tetragonal TiAlN2 (space group I4_1/amd), I trapped at a vacancy of N, I with 3 Al + 3 Ti + 10 N neighbours; RPBE on rescaled r2SCAN geometries (remark: not checked against measurements; the small cell strains the interstitial, raising its energy; the small cell strains the trapped impurity, raising its energy); vacancy trapping energy of interstitial iodine neglecting zero-point energy (positive when trapping is favorable): 5.22 eV; I–vacancy binding energy (relative to interstitial I, positive for attraction, with r2SCAN ZPE correction): 5.21 eV